Simulation summary

Crystal; Symmetry; System; Method; Result
Sc-Ag-Zn compound Sc₄AgZn₅; P4/mmm; -; r²SCAN; "lattice constant a 3.304 Å; c 16.33 Å"
ordered In₀.₂₅Ga₀.₇₅Te₀.₅Se₀.₅; R3m; Ga-site Fe (next to 1 Ga and 3 Se), 1/12 substitution; r²SCAN+D3(BJ); "lattice constant a 3.990 Å; c 49.58 Å; doped-site bond distance d_avg, averaged over the 4 nearest neighbours 2.469 Å; atomic volume change ΔΩ/Ω_0 -0.278 %"